DFT results

silver indium disulfide (AgInS2) (space group R3m) | HSE06 hybrid DFT | calculated band gap Eg 1.5 eV [measured: AgInS2 (chalcopyrite, I-42d): band gap 1.9 eV]
Cs3KBr4 (space group Cmmm) | HSE06 hybrid DFT | calculated band gap Eg 5.5 eV